CrMn2Fe5 (space group I4/mmm); r2SCAN meta-GGA; average volume per atom 12.3 Å3/atom
GdErCl6 (space group C2); r2SCAN+rVV10; average volume per atom 29.9 Å3/atom
InY3 (space group Pm-3m, No. 221); r2SCAN meta-GGA; average volume per atom 29.0 Å3/atom
CaMg2MnSe4 (space group I4/mmm); r2SCAN meta-GGA; average volume per atom 21.9 Å3/atom